First-principles data

Crystal & System & Theory & Remark & Isotropic ⁶⁷Zn hyperfine coupling constant [MHz] & ⁶⁷Zn HFC tensor principal value of least magnitude [MHz] & Principal value of A(⁶⁷Zn) with the second-largest magnitude [MHz] & Largest-magnitude ⁶⁷Zn A-tensor principal component [MHz] \\
\hline
low-density amorphous InGaZnO$_4$ (5.53 g/cm³) & Zn atom (neighbours O at 1.96, 1.97, 2.04 and 2.05 Å; nearest metal In at 3.13 Å; 5.34 Å from the defect) at an O vacancy holding one H (charge 0; as H on metal; the missing O was bonded to 2 In and 1 Ga; nearest metals In at 1.7 Å, In at 2.1 Å, Ga at 2.9 Å, Zn at 3.0 Å and Ga at 3.1 Å) & LAK on r2SCAN geometries & not checked against measurements; a learned potential made the glass; it may ionize in a larger cell; the isotropic part lacks core polarization; this form is never the stable one in HSE06 & 14.6 & 13.6 & 14.0 & 16.2 \\
amorphous Ga-Zn mixed oxide with a molar Ga-to-Zn ratio of 1:1 & Zn atom (neighbours O at 1.92, 1.98, 2.05 and 2.17 Å; nearest metal Ga at 2.82 Å; 2.34 Å from the defect) at an O vacancy with one H 2.5 Å away (charge 0; as H on metal; the missing O was bonded to 1 Ga and 2 Zn; the metals nearest to the vacant site are Ga at 1.6 Å, Zn at 1.7 Å, Zn at 2.3 Å, Ga at 3.2 Å and Ga at 3.4 Å) & DFT (r2SCAN) & not checked against measurements; a learned potential made the glass; the isotropic part lacks core polarization; this form is never the stable one in HSE06 & -4.1 & -2.7 & -4.7 & -5.0 \\
amorphous In-Ga-Zn oxide (In:Ga:Zn = 3:1:1) & Zn atom (neighbours O at 1.94, 1.99 and 2.00 Å; H at 1.74 Å; nearest metal In at 2.85 Å; 1.74 Å from the defect) at an O vacancy holding one H (charge 0; as H on metal; the missing O was bonded to 2 In and 1 Zn; nearest metals In at 1.9 Å, Zn at 2.0 Å, In at 2.5 Å, Ga at 3.3 Å and In at 3.5 Å) & DFT (r2SCAN) & not checked against measurements; a learned potential made the glass; it may ionize in a larger cell; the isotropic part lacks core polarization; this form is never the stable one in HSE06 & -7.3 & -2.6 & -7.5 & -11.7 \\
amorphous Ga-Zn mixed oxide with a molar Ga-to-Zn ratio of 1:2 & Zn atom (neighbours O at 1.90, 1.93 and 1.99 Å; H at 1.71 Å; nearest metal Zn at 2.90 Å; 1.71 Å from the defect) at an O vacancy holding one H (charge 0; as H on metal; the missing O was bonded to 1 Ga and 2 Zn; nearest metals Zn at 1.7 Å, Ga at 1.9 Å, Zn at 2.3 Å, Zn at 3.2 Å and Zn at 3.4 Å) & DFT (r2SCAN) & not checked against measurements; a learned potential made the glass; it may ionize in a larger cell; the isotropic part lacks core polarization; this form is never the stable one in HSE06 & 44.0 & 39.8 & 41.2 & 50.9 \\
amorphous Ga-Zn mixed oxide with a molar Ga-to-Zn ratio of 5:1 & Zn atom (neighbours O at 1.92, 1.97, 2.03, 2.10 and 2.37 Å; nearest metal Zn at 3.00 Å; 4.25 Å from the defect) at an O vacancy with two H 3.8 and 4.0 Å away (charge +1; as unbonded H and H on metal; the missing O was bonded to 3 Ga; the metals nearest to the vacant site are Ga at 1.7 Å, Ga at 2.1 Å, Ga at 2.5 Å, Ga at 3.0 Å and Ga at 3.4 Å) & DFT (r2SCAN) & a learned potential made the glass; the isotropic part lacks core polarization; this form is never the stable one in HSE06 & 5.9 & 5.2 & 5.5 & 6.9 \\
amorphous indium gallium zinc oxide with an atomic ratio of In:Ga:Zn = 1:3:6 & Zn atom (neighbours O at 1.88, 1.88 and 1.90 Å; nearest metal Zn at 2.80 Å; 1.69 Å from the defect) at an O vacancy with one H 4.0 Å away (charge 0; as H on metal; the missing O was bonded to 1 Ga and 3 Zn; the metals nearest to the vacant site are Zn at 1.6 Å, Zn at 1.7 Å, Zn at 1.8 Å, Zn at 3.5 Å and Zn at 3.5 Å) & LAK on r2SCAN geometries & not checked against measurements; a learned potential made the glass; the isotropic part lacks core polarization; this form is never the stable one in HSE06 & -20.1 & -13.1 & -22.3 & -24.8 \\
amorphous Ga-Zn mixed oxide with a molar Ga-to-Zn ratio of 2:1 & Zn atom (neighbours O at 2.01, 2.02 and 2.26 Å; H at 1.66 Å; nearest metal Ga at 2.85 Å; 1.66 Å from the defect) at an O vacancy holding one H (charge 0; as H on metal; the missing O was bonded to 2 Ga and 2 Zn; nearest metals Zn at 1.9 Å, Ga at 2.0 Å, Zn at 2.4 Å, Ga at 2.4 Å and Zn at 3.4 Å) & LAK on r2SCAN geometries & not checked against measurements; a learned potential made the glass; it may ionize in a larger cell; the isotropic part lacks core polarization; this form is never the stable one in HSE06 & 24.7 & 18.3 & 20.1 & 35.5 \\